Simulation summary

* regular Si-Si bond with added H near the interface of SiO2 on Si(001), a-SiO2 side of interface 2, d = 0.2 Å: HSE06 hybrid DFT (remark: one site in one model; shallow levels aren't counted; the passivant doesn't stay bonded at the defect; the defect moves or rebonds away from this site) most stable defect charge state with the Fermi energy at the top of the silicon valence band 1 e, defect charge state with the Fermi level at the Si conduction band edge -1 e
* H_i near the interfaces of HfO2 with a SiO2 interlayer on Si(110), 2.7 Å into the amorphous SiO2 from interface 4, the lower (110) face of Si against SiO2, bonded to 1 O at charge +1, bonded to 1 H at charge -1: r2SCAN meta-GGA (remark: one site in one model; shallow levels aren't counted; the defect moves or rebonds away from this site; its depth differs with its charge) most stable defect charge state with the Fermi energy at the top of the silicon valence band 1 e, defect charge state with the Fermi level at the Si conduction band edge -1 e